First-principles data

Crystal, Space group, System, Functional, Remark, Hole mass (harmonic mean over directions) [m_e]
scheelite LuVO4, -, -1.2% (110) biaxial strain, r2SCAN meta-GGA, doubtful, 1.970
SrBi2S4, No. 63, -, SG4, doubtful, 0.337